nitrogen incorporated in place of oxygen in an amorphous oxide of In, Ga and Zn in the atomic ratio 3:1:1, fourfold oxygen site, bonds of 1.96, 2.06 and 2.14 Å to Zn and 2.08 Å to In before defect formation by HSE (remark: a learned potential made the glass; not checked against measurements, and a related check on crystals missed; one site in one model) -> V_O filling energy per ½N$_2$ (charge 0 vacant, -1 occupied, ε$_F$ at the CBM, negative if energy is released) 1.31 eV, V_O filling energy per ½N$_2$ (charge +2 vacant, -1 occupied, ε$_F$ at the CBM, negative if energy is released) 1.40 eV
nitrogen incorporated in place of oxygen in the amorphous InGaZnO$_4$ network, O site originally coordinated by three In atoms at 2.05, 2.06 and 2.12 Å by HSE06 (relaxed in HSE06) (remark: a learned potential made the glass; not checked against measurements, and a related check on crystals missed; one site in one model) -> V_O filling energy per ½N$_2$ (charge 0 vacant, -1 occupied, ε$_F$ at the CBM, negative if energy is released) 0.74 eV, V_O filling energy per ½N$_2$ (charge +2 vacant, -1 occupied, ε$_F$ at the CBM, negative if energy is released) 0.82 eV
fluorine incorporated in place of oxygen in an amorphous oxide of In, Ga and Zn in the atomic ratio 2:1:2, O site coordinated by one Zn (1.88 Å), one Ga (2.07 Å) and two In (2.16, 2.34 Å) in the pristine host by r²SCAN (remark: a learned potential made the glass; not checked against measurements; one site in one model) -> V_O filling energy per ½F$_2$ (charge 0 vacant, +1 occupied, ε$_F$ at the CBM, negative if energy is released) -5.14 eV, V_O filling energy per ½F$_2$ (charge +2 vacant, +1 occupied, ε$_F$ at the CBM, negative if energy is released) -4.27 eV
fluorine incorporated in place of oxygen in an amorphous oxide of In, Ga and Zn in the atomic ratio 4:1:1, on the site of a host O formerly bound to In (2.12 Å), In (2.15 Å), In (2.17 Å) and In (2.20 Å) by HISS (remark: a learned potential made the glass; not checked against measurements; one site in one model) -> V_O filling energy per ½F$_2$ (charge 0 vacant, +1 occupied, ε$_F$ at the CBM, negative if energy is released) -4.87 eV, V_O filling energy per ½F$_2$ (charge +2 vacant, +1 occupied, ε$_F$ at the CBM, negative if energy is released) -3.85 eV
substitutional N on the O site in amorphous In-Zn-O (In:Zn = 1:2), on a fourfold-coordinated O site with Zn (1.92, 1.99, 2.08 Å) and In (2.10 Å) neighbors in the pristine host by HSE06 (relaxed in HSE06) (remark: a learned potential made the glass; not checked against measurements, and a related check on crystals missed; one site in one model) -> V_O filling energy per ½N$_2$ (charge 0 vacant, -1 occupied, ε$_F$ at the CBM, negative if energy is released) 1.17 eV, V_O filling energy per ½N$_2$ (charge +2 vacant, -1 occupied, ε$_F$ at the CBM, negative if energy is released) 1.40 eV
substitutional F on the O site in amorphous In-Ga-O (In:Ga = 2:1), at an O position whose bonds measured 1.87 and 1.89 Å to Ga and 2.41 and 2.47 Å to In before the defect was created by HISS (remark: a learned potential made the glass; not checked against measurements; one site in one model) -> V_O filling energy per ½F$_2$ (charge 0 vacant, +1 occupied, ε$_F$ at the CBM, negative if energy is released) -4.58 eV, V_O filling energy per ½F$_2$ (charge +2 vacant, +1 occupied, ε$_F$ at the CBM, negative if energy is released) -4.73 eV
nitrogen incorporated in place of oxygen in an amorphous oxide of In, Ga and Zn in the atomic ratio 5:1:6, at an O position whose bonds measured 2.02 and 2.03 Å to Zn and 2.17 and 2.19 Å to In before the defect was created by DD-PBE0 (remark: a learned potential made the glass; not checked against measurements, and a related check on crystals missed; one site in one model) -> V_O filling energy per ½N$_2$ (charge 0 vacant, -1 occupied, ε$_F$ at the CBM, negative if energy is released) 0.67 eV, V_O filling energy per ½N$_2$ (charge +2 vacant, -1 occupied, ε$_F$ at the CBM, negative if energy is released) 0.63 eV
substitutional N on the O site in amorphous In-Ga-O (In:Ga = 1:5), on the site of a host O formerly bound to Ga (1.89 Å), Ga (1.93 Å), Ga (2.06 Å) and Ga (2.28 Å) by HISS (remark: a learned potential made the glass; not checked against measurements, and a related check on crystals missed; one site in one model) -> V_O filling energy per ½N$_2$ (charge 0 vacant, -1 occupied, ε$_F$ at the CBM, negative if energy is released) -0.64 eV, V_O filling energy per ½N$_2$ (charge +2 vacant, -1 occupied, ε$_F$ at the CBM, negative if energy is released) -0.85 eV
fluorine incorporated in place of oxygen in an amorphous oxide of In, Ga and Zn in the atomic ratio 2:1:1, O site originally coordinated by three In atoms at 2.02, 2.06 and 2.12 Å by HISS (remark: a learned potential made the glass; not checked against measurements; one site in one model) -> V_O filling energy per ½F$_2$ (charge 0 vacant, +1 occupied, ε$_F$ at the CBM, negative if energy is released) -4.14 eV, V_O filling energy per ½F$_2$ (charge +2 vacant, +1 occupied, ε$_F$ at the CBM, negative if energy is released) -5.20 eV
chlorine incorporated in place of oxygen in the amorphous In$_2$O$_3$ network, on the site of a host O formerly bound to In (2.12 Å), In (2.15 Å), In (2.17 Å) and In (2.47 Å) by DD-PBE0 (remark: a learned potential made the glass; not checked against measurements; one site in one model) -> V_O filling energy per ½Cl$_2$ (charge 0 vacant, +1 occupied, ε$_F$ at the CBM, negative if energy is released) -1.79 eV, V_O filling energy per ½Cl$_2$ (charge +2 vacant, +1 occupied, ε$_F$ at the CBM, negative if energy is released) -1.56 eV
nitrogen incorporated in place of oxygen in an amorphous oxide of In, Ga and Zn in the atomic ratio 1:2:1, where the host O had bonds of 1.85 Å to Ga, 1.94 Å to Zn and 2.27 Å to In by DD-PBE0 (remark: a learned potential made the glass; not checked against measurements, and a related check on crystals missed; one site in one model) -> V_O filling energy per ½N$_2$ (charge 0 vacant, -1 occupied, ε$_F$ at the CBM, negative if energy is released) -0.07 eV, V_O filling energy per ½N$_2$ (charge +2 vacant, -1 occupied, ε$_F$ at the CBM, negative if energy is released) -2.08 eV
substitutional N on the O site in amorphous In-Ga-O (In:Ga = 1:1), original O-site coordination: 1 Ga + 2 In at 1.83, 2.11 and 2.16 Å, respectively by r²SCAN (remark: a learned potential made the glass; not checked against measurements, and a related check on crystals missed; one site in one model) -> V_O filling energy per ½N$_2$ (charge 0 vacant, -1 occupied, ε$_F$ at the CBM, negative if energy is released) -0.04 eV, V_O filling energy per ½N$_2$ (charge +2 vacant, -1 occupied, ε$_F$ at the CBM, negative if energy is released) -0.47 eV
chlorine incorporated in place of oxygen in an amorphous oxide of In, Ga and Zn in the atomic ratio 3:2:1, O site coordinated by one Ga (1.88 Å), one Zn (1.98 Å) and two In (2.36, 2.58 Å) in the pristine host by HISS (remark: a learned potential made the glass; not checked against measurements; one site in one model) -> V_O filling energy per ½Cl$_2$ (charge 0 vacant, +1 occupied, ε$_F$ at the CBM, negative if energy is released) -3.00 eV, V_O filling energy per ½Cl$_2$ (charge +2 vacant, +1 occupied, ε$_F$ at the CBM, negative if energy is released) -3.57 eV
fluorine incorporated in place of oxygen in an amorphous oxide of In, Ga and Zn in the atomic ratio 1:4:1, O site originally coordinated by three Ga atoms at 1.83, 1.92 and 2.15 Å by HISS (remark: a learned potential made the glass; not checked against measurements; one site in one model) -> V_O filling energy per ½F$_2$ (charge 0 vacant, +1 occupied, ε$_F$ at the CBM, negative if energy is released) -3.83 eV, V_O filling energy per ½F$_2$ (charge +2 vacant, +1 occupied, ε$_F$ at the CBM, negative if energy is released) -4.91 eV
fluorine incorporated in place of oxygen in an amorphous oxide of In, Ga and Zn in the atomic ratio 1:1:2, O site originally coordinated by Ga (1.90 Å), two Zn (2.08 and 2.25 Å) and In (2.09 Å) by DD-PBE0 (remark: a learned potential made the glass; not checked against measurements; one site in one model; includes a lasting rearrangement of the glass) -> V_O filling energy per ½F$_2$ (charge 0 vacant, +1 occupied, ε$_F$ at the CBM, negative if energy is released) -3.20 eV, V_O filling energy per ½F$_2$ (charge +2 vacant, +1 occupied, ε$_F$ at the CBM, negative if energy is released) -4.22 eV
substitutional N on the O site in amorphous In-Zn-O (In:Zn = 2:1), first shell of the O site before the defect is introduced: Zn at 2.09 Å, In at 2.15, 2.17 and 2.21 Å by r²SCAN (remark: a learned potential made the glass; not checked against measurements, and a related check on crystals missed; one site in one model; in a larger cell the conduction band may take its electrons) -> V_O filling energy per ½N$_2$ (charge +2 vacant, -1 occupied, ε$_F$ at the CBM, negative if energy is released) 1.76 eV